Within a collision-limit estimate on ωB97M-V//PBE0-D3(BJ), the gas-phase reaction Ag(hfac)(NCMe) → Ag(hfac) + MeCN (NCMe: acetonitrile, hfac: hexafluoroacetylacetonato) (remark: not checked against measurements) is found to have an upper bound on log10(k∞/s⁻¹) at 200 °C of 6.4, an upper bound on log10(k∞/s⁻¹) at 300 °C of 8.2 and an upper bound on log10(k∞/s⁻¹) at 400 °C of 9.5.
the gas-phase reaction ReCp(C2H4)(CO)2 → ReCp(C2H4)(CO) + CO was studied in a collision-limit estimate on ωB97M(2)//PBE0-D3(BJ) (remark: not checked against measurements), where its upper bound on log10(k∞/s⁻¹) at 200 °C equals -9.1, its upper bound on log10(k∞/s⁻¹) at 300 °C equals -4.3 and its upper bound on log10(k∞/s⁻¹) at 400 °C equals -1.0.
Within a collision-limit estimate on ωB97M(2)//PBE0-D3(BJ), the gas-phase reaction Zr(OMe)4(NMe3) → Zr(OMe)4 + NMe3 (remark: not checked against measurements) is found to have an upper bound on log10(k∞/s⁻¹) at 200 °C of 9.2, an upper bound on log10(k∞/s⁻¹) at 300 °C of 10.5 and an upper bound on log10(k∞/s⁻¹) at 400 °C of 11.5.
Within a collision-limit estimate on ωB97M(2)//PBE0-D3(BJ), the gas-phase reaction Ti(NMe2)3(SH) → Ti(NMe2)3 + SH (remark: not checked against measurements) is found to have an upper bound on log10(k∞/s⁻¹) at 200 °C of -23.3, an upper bound on log10(k∞/s⁻¹) at 300 °C of -16.2 and an upper bound on log10(k∞/s⁻¹) at 400 °C of -11.3.
Within a collision-limit estimate on ωB97M-V//PBE0-D3(BJ), the gas-phase reaction SnF4(NHMe2) → SnF4 + HNMe2 (remark: not checked against measurements) is found to have an upper bound on log10(k∞/s⁻¹) at 200 °C of 3.0, an upper bound on log10(k∞/s⁻¹) at 300 °C of 5.7 and an upper bound on log10(k∞/s⁻¹) at 400 °C of 7.5.
the gas-phase reaction TeH(OtBu) → TeH + OtBu was studied in a collision-limit estimate on ωB97M-V//PBE0-D3(BJ) (remark: not checked against measurements; spin-orbit coupling is treated only roughly), where its upper bound on log10(k∞/s⁻¹) at 200 °C equals -4.5, its upper bound on log10(k∞/s⁻¹) at 300 °C equals -0.6 and its upper bound on log10(k∞/s⁻¹) at 400 °C equals 2.0.
Within a collision-limit estimate on ωB97M-V//PBE0-D3(BJ), the gas-phase reaction MoCpMe(CO)3 → MoCp(CO)3 + Me (remark: not checked against measurements) is found to have an upper bound on log10(k∞/s⁻¹) at 200 °C of -2.4, an upper bound on log10(k∞/s⁻¹) at 300 °C of 1.2 and an upper bound on log10(k∞/s⁻¹) at 400 °C of 3.8.
the gas-phase reaction Mo(thd)3 → Mo(thd)2 + thd (thd: 2,2,6,6-tetramethyl-3,5-heptanedionato) was studied in a collision-limit estimate on ωB97M(2)//PBE0-D3(BJ) (remark: not checked against measurements), where its upper bound on log10(k∞/s⁻¹) at 200 °C equals -26.4, its upper bound on log10(k∞/s⁻¹) at 300 °C equals -18.0 and its upper bound on log10(k∞/s⁻¹) at 400 °C equals -12.0.
Within a collision-limit estimate on CCSD(T)//PBE0-D3(BJ), the gas-phase reaction Hf(OMe)3(OiPr) → Hf(OMe)3 + OiPr (remark: not checked against measurements) is found to have an upper bound on log10(k∞/s⁻¹) at 200 °C of -35.0, an upper bound on log10(k∞/s⁻¹) at 300 °C of -25.1 and an upper bound on log10(k∞/s⁻¹) at 400 °C of -18.2.
the gas-phase reaction Pb(NMe2)2 → Pb(NMe2) + NMe2 was studied in a collision-limit estimate on r2SCAN-D4//PBE0-D3(BJ) (remark: not checked against measurements), where its upper bound on log10(k∞/s⁻¹) at 200 °C equals 0.0, its upper bound on log10(k∞/s⁻¹) at 300 °C equals 3.3 and its upper bound on log10(k∞/s⁻¹) at 400 °C equals 5.7.
Within a collision-limit estimate on PBE0-D3(BJ), the gas-phase reaction NH2F → NHF + H (remark: not checked against measurements) is found to have an upper bound on log10(k∞/s⁻¹) at 200 °C of -23.3, an upper bound on log10(k∞/s⁻¹) at 300 °C of -16.3 and an upper bound on log10(k∞/s⁻¹) at 400 °C of -11.3.
Within a collision-limit estimate on ωB97M(2)//PBE0-D3(BJ), the gas-phase reaction SiF3(OSiH3) → SiF3 + OSiH3 (remark: not checked against measurements) is found to have an upper bound on log10(k∞/s⁻¹) at 200 °C of -48.0, an upper bound on log10(k∞/s⁻¹) at 300 °C of -36.4 and an upper bound on log10(k∞/s⁻¹) at 400 °C of -28.3.
Within a collision-limit estimate on ωB97M-V//PBE0-D3(BJ), the gas-phase reaction GaCl2(NH2) → GaCl(NH2) + Cl (remark: not checked against measurements) is found to have an upper bound on log10(k∞/s⁻¹) at 200 °C of -29.4, an upper bound on log10(k∞/s⁻¹) at 300 °C of -21.3 and an upper bound on log10(k∞/s⁻¹) at 400 °C of -15.6.
Within a collision-limit estimate on CCSD(T)//PBE0-D3(BJ), the gas-phase reaction LaCl3(SMe2) → LaCl3 + Me2S (remark: not checked against measurements) is found to have an upper bound on log10(k∞/s⁻¹) at 200 °C of 6.6, an upper bound on log10(k∞/s⁻¹) at 300 °C of 8.6 and an upper bound on log10(k∞/s⁻¹) at 400 °C of 10.0.
Within a collision-limit estimate on ωB97M-V//PBE0-D3(BJ), the gas-phase reaction WH5 → WH4 + H (remark: not checked against measurements) is found to have an upper bound on log10(k∞/s⁻¹) at 200 °C of -9.1, an upper bound on log10(k∞/s⁻¹) at 300 °C of -4.8 and an upper bound on log10(k∞/s⁻¹) at 400 °C of -1.7.
the gas-phase reaction Mo(OtBu)6 → Mo(OtBu)5 + OtBu was studied in a collision-limit estimate on r2SCAN-D4//PBE0-D3(BJ) (remark: not checked against measurements), where its upper bound on log10(k∞/s⁻¹) at 200 °C equals -3.0, its upper bound on log10(k∞/s⁻¹) at 300 °C equals 1.2 and its upper bound on log10(k∞/s⁻¹) at 400 °C equals 4.2.